DFT results

With HISS, we obtain for an Al-on-N antisite in 2H-aluminum nitride (N↑ − N↓ equivalent to 2 μB at q = +2 and 3 μB at q = +1) (remark: such barriers missed their lab check, and real ones can be far lower) a classical activation energy for electron capture at charge +2, from the CC diagram of 2.14 eV, an electron capture barrier from Marcus theory (initial charge state +2) of 0.81 eV and a nonradiative hole capture barrier in the Marcus approximation, charge state +1 before capture of 0.63 eV. With DD-r²SCAN, we obtain for Fe replacing Si in 3C-silicon carbide (N↑ − N↓ equivalent to 4 μB at q = 0 and 5 μB at q = -1) (remark: from an extrapolated curve; such barriers missed their lab check, and real ones can be far lower) a classical thermal barrier for hole capture from the 1D configuration-coordinate model, starting charge state -1 of 0.70 eV. With HISS, we obtain for Sr replacing Hf in HZO in Pc (N↑ − N↓ equivalent to 0 μB at q = 0 and 1 μB at q = -1) (remark: a lower electronic state was found; one charge is never the lowest (negative U); from an extrapolated curve; such barriers missed their lab check, and real ones can be far lower) a classical activation energy for electron capture at charge 0, from the CC diagram of 0.01 eV and an electron capture barrier from Marcus theory (initial charge state 0) of 0.03 eV. With HISS, we obtain for S replacing O neighboring a vacant O site in m-hafnium oxide (3-fold Hf-coordinated O site (mean distance 2.08 Å) and 3-fold Hf-coordinated O site (mean distance 2.08 Å), total magnetic moment 1 μB for q = +3 and 0 μB for q = +2, metastable configuration for q = +3) (remark: it has rearranged away from the named sites; one charge is never the lowest (negative U); the host also self-traps holes; such barriers missed their lab check, and real ones can be far lower) a classical thermal barrier for hole capture from the 1D configuration-coordinate model, starting charge state +2 of 0.00 eV and a nonradiative hole capture barrier in the Marcus approximation, charge state +2 before capture of 0.00 eV. With DD-r²SCAN, we obtain for Ag replacing Al in α-alumina (N↑ − N↓ equivalent to 1 μB at q = +1 and 2 μB at q = 0) (remark: from an extrapolated curve; such barriers missed their lab check, and real ones can be far lower) a classical thermal barrier for hole capture from the 1D configuration-coordinate model, starting charge state 0 of 0.24 eV. With hybrid DFT (HSE06), we obtain for Mn replacing Ga neighboring Sn replacing Ga in wurtzite gallium nitride in P63mc (N↑ − N↓ equivalent to 4 μB at q = +1 and 5 μB at q = 0) (remark: from an extrapolated curve; such barriers missed their lab check, and real ones can be far lower) a classical thermal barrier for hole capture from the 1D configuration-coordinate model, starting charge state 0 of 0.15 eV. Calculations on Cu replacing In in cubic indium phosphide in F-43m (N↑ − N↓ equivalent to 1 μB at q = -1 and 0 μB at q = -2) with hybrid DFT (HSE06) (remark: such barriers missed their lab check, and real ones can be far lower) yield a classical activation energy for electron capture at charge -1, from the CC diagram of 0.55 eV, an electron capture barrier from Marcus theory (initial charge state -1) of 0.61 eV and a nonradiative hole capture barrier in the Marcus approximation, charge state -2 before capture of 0.59 eV. Calculations on F replacing O in hexagonal lanthanum oxide in P-3m1 (on O bonded to 6 La at 2.73 Å on average, magnetization 0 μB per cell at charge +1 and 1 μB per cell at charge 0) with DD-r²SCAN (remark: from an extrapolated curve; such barriers missed their lab check, and real ones can be far lower) yield a classical activation energy for electron capture at charge +1, from the CC diagram of 0.05 eV and an electron capture barrier from Marcus theory (initial charge state +1) of 0.06 eV. With HISS, we obtain for O replacing N neighboring a H interstitial in beta-silicon nitride (N site with Si coordination number 3 and average bond distance 1.74 Å, supercell moment 1 μB for charge -1, 0 μB for charge -2, metastable atomic arrangement for charge -1) (remark: one charge is never the lowest (negative U); it has rearranged away from the named sites; the pair isn't bound at some charges; one vibration describes it poorly; such barriers missed their lab check, and real ones can be far lower) a classical activation energy for electron capture at charge -1, from the CC diagram of 0.01 eV, an electron capture barrier from Marcus theory (initial charge state -1) of 0.00 eV and a nonradiative hole capture barrier in the Marcus approximation, charge state -2 before capture of 0.75 eV. With HISS, we obtain for Ni replacing Zr in monoclinic zirconia (N↑ − N↓ equivalent to 2 μB at q = 0 and 1 μB at q = -1) (remark: the same atoms are lower as another defect; a lower electronic state was found; from an extrapolated curve; such barriers missed their lab check, and real ones can be far lower) a classical activation energy for electron capture at charge 0, from the CC diagram of 1.90 eV. With HISS, we obtain for Cu on Y's site in cubic Y2O3 in Ia-3 (on the Y site with 6 O neighbours at a mean 2.28 Å, net spin 2 μB at charge 0 and 1 μB at charge -1, in a metastable form at charge -1) (remark: the carrier changes its orbital on the way; the host also self-traps holes; such barriers missed their lab check, and real ones can be far lower) a classical thermal barrier for hole capture from the 1D configuration-coordinate model, starting charge state -1 of 0.11 eV and a nonradiative hole capture barrier in the Marcus approximation, charge state -1 before capture of 0.05 eV. With HISS, we obtain for N replacing O neighboring a vacant In site in cubic indium oxide (on In bonded to 6 O at 2.19 Å on average, magnetization 1 μB per cell at charge +3 and 0 μB per cell at charge +2) (remark: it has rearranged away from the named sites; one charge is never the lowest (negative U); the same atoms are lower as another defect; the host also self-traps holes; such barriers missed their lab check, and real ones can be far lower) a classical thermal barrier for hole capture from the 1D configuration-coordinate model, starting charge state +2 of 0.03 eV and a nonradiative hole capture barrier in the Marcus approximation, charge state +2 before capture of 0.03 eV.